Computed values

Ge₄Ni₃Pt₃ [Cm]
functional: MACE-MPA-0 (machine-learned potential)
atomic volume: 14.9 Å^3/atom

InB2 [P6/mmm]
functional: DFT-PBEsol
atomic volume: 11.5 Å^3/atom

RbYbSe2 [R-3m]
functional: OFR2
atomic volume: 28.6 Å^3/atom

BaIrRhSn₂ [I4̄m2], (100) biaxial strain, ε = -1.2%
functional: hybrid DFT (HSE06)
atomic volume: 23.5 Å^3/atom